## gas-phase dissociation WOCl4(OMe2) → WCl4(OMe2) + O
B2GP-PLYP-D3(BJ)//ωB97X-D3(BJ) results
remark: not checked against measurements
bond dissociation energy at 0 K: 6.30 eV

## the gas-phase dissociation MgCl(SH) → MgCl + SH
B2GP-PLYP-D3(BJ)//ωB97X-D3(BJ) results
remark: not checked against measurements
bond dissociation energy at 0 K: 3.45 eV

## removal of one chlorine atom from an isolated NbCl<sub>5</sub>(PH<sub>3</sub>) molecule to leave NbCl<sub>4</sub>(PH<sub>3</sub>)
PBE0-D3(BJ)//ωB97X-D3(BJ) results
remark: not checked against measurements
bond dissociation energy at 0 K: 2.91 eV

## removal of one oxygen atom from an isolated IrO<sub>2</sub>(OH) molecule to leave IrO(OH)
B2GP-PLYP-D3(BJ)//ωB97X-D3(BJ) results
remark: not checked against measurements
bond dissociation energy at 0 K: 4.74 eV

## gas-phase dissociation GeCl2(NMe3) → GeCl2 + NMe3
PBE0-D3(BJ)//ωB97X-D3(BJ) results
remark: not checked against measurements
bond dissociation energy at 0 K: 1.16 eV

## the gas-phase dissociation BrNO → NBr + O
ωB97M-V//ωB97X-D3(BJ) results
remark: not checked against measurements
bond dissociation energy at 0 K: 5.44 eV

## gas-phase dissociation SiH2(NsBu2) → SiH(NsBu2) + H
ωB97M-V//ωB97X-D3(BJ) results
remark: not checked against measurements
bond dissociation energy at 0 K: 2.04 eV

## gas-phase dissociation InMe2(NiPr2) → InMe2 + NiPr2
ωB97M-V//ωB97X-D3(BJ) results
remark: not checked against measurements
bond dissociation energy at 0 K: 2.69 eV

## gas-phase dissociation SiMe(NH2)2 → SiMe(NH2) + NH2
r²SCAN-D4//ωB97X-D3(BJ) results
remark: not checked against measurements
bond dissociation energy at 0 K: 2.91 eV

## removal of one chlorine atom from an isolated TiCl<sub>4</sub>(CO) molecule to leave TiCl<sub>3</sub>(CO)
r²SCAN-D4//ωB97X-D3(BJ) results
remark: not checked against measurements
bond dissociation energy at 0 K: 3.54 eV

## gas-phase dissociation ZrCl2(OEt) → ZrCl(OEt) + Cl
CCSD(T)//ωB97X-D3(BJ) results
remark: not checked against measurements; a ground state's spin is unsure
bond dissociation energy at 0 K: 5.42 eV

## gas-phase dissociation Si(OMe) → Si + OCH3
B2GP-PLYP-D3(BJ)//ωB97X-D3(BJ) results
remark: not checked against measurements
bond dissociation energy at 0 K: 4.54 eV

## the gas-phase dissociation IrH3 → IrH2 + H
B2GP-PLYP-D3(BJ)//ωB97X-D3(BJ) results
remark: not checked against measurements
bond dissociation energy at 0 K: 3.13 eV

## the gas-phase dissociation SiF2I2 → SiF2I + I
CCSD(T)//ωB97X-D3(BJ) results
remark: not checked against measurements
bond dissociation energy at 0 K: 3.14 eV

## gas-phase dissociation ZnEt(SMe) → ZnEt + SMe
r²SCAN-D4//ωB97X-D3(BJ) results
remark: not checked against measurements
bond dissociation energy at 0 K: 3.23 eV

## removal of one chlorine atom from an isolated TaCl<sub>5</sub>(NH<sub>3</sub>) molecule to leave TaCl<sub>4</sub>(NH<sub>3</sub>)
PBE0-D3(BJ)//ωB97X-D3(BJ) results
remark: not checked against measurements
bond dissociation energy at 0 K: 3.76 eV